DFT results

crystal & space group & observed & method & theoretical min. direct gap [eV] \\
\hline
zinc-blende GaP & F-43m & smallest direct gap 2.8 eV (zincblende, 0 K) & revTPSS & 1.89 \\